First-principles data

| Compound | Space group | System | Functional | Remark | Result | expt. |
|---|---|---|---|---|---|---|
| thortveitite (scandium pyrosilicate) | - | - | MACE-MPA-0 (machine-learned potential) | - | energy of formation -3.34 eV/atom | - |
| GeBi2Te4 | - | Pb substituting for Bi (Pb_Bi) in a sheet, in-plane biaxial strain ε = +1%, substitution fraction 1/8 | DFT (PBEsol) | doubtful: the k-mesh, or the interpolation on it, may be too coarse | work function 5.28 eV | - |
| NaBiS2 | R-3m | neutral S-on-Bi antisite, 28-atom cell, from the pure elements | DFT (PBE) | - | defect formation energy 2.74 eV | - |
| scheelite-type PbWO4 | I41/a | (001) surface, 14.9 Å film | DFT (PBEsol) | - | surface energy 0.30 J/m2 | - |
| tetragonal ThCu2Si2 | I4/mmm | (100)-oriented surface, t_film = 4.1 Å | r2SCAN+D3(BJ)-ATM | doubtful | density of states within about 0.2 eV of the Fermi level 0.562 states/eV per atom | - |
| monoclinic Mg2ZnHgSeTe3 | Pm | - | PET-OMAD-S (machine-learned potential) | - | volume 30.6 Å³/atom | - |
| wurtzite cadmium(II) selenide | P63mc | (11-20)-oriented surface, t_film = 6.4 Å | DFT (PBEsol) | - | mean distance to the nearest neighbour 2.589 Å; distance between the film's outermost nuclei 4.633 Å; shortest distance between two atoms 2.565 Å | - |
| orthorhombic FePt2Ni | Pmmm | (110)-oriented surface, t_film = 4.3 Å | DFT (PBEsol) | - | mean distance to the nearest neighbour 2.544 Å; distance between the film's outermost nuclei 2.115 Å; shortest distance between two atoms 2.542 Å | - |
| WGeSi | - | (110)-cut slab, approximately 9 Å thick, with Sn on the outermost Ge sites | DFT (PBE) | - | mean distance to the nearest neighbour 2.614 Å; height between the outermost atoms 8.784 Å; distance from a replaced site to the nearest atom of the rest of the film 2.820 Å | - |
| Sn3SiO8 | C2/m | - | DFT (PBE) | doubtful: it includes the strain energy of another functional's geometry | energy of formation -1.79 eV/atom | - |
| wurtzite indium monoantimonide | - | (11-20)-oriented surface, t_film = 4.7 Å | DFT-LDA | - | ionization energy 5.06 eV | InSb (F-43m): ionisation energy = 4.8 eV (photoemission threshold) |
| rhombohedral In3Ga2As3Sb2 | R3m | (11-20)-oriented surface, t_film = 4.3 Å | DFT (r2SCAN) | - | surface energy 0.40 J/m2 | - |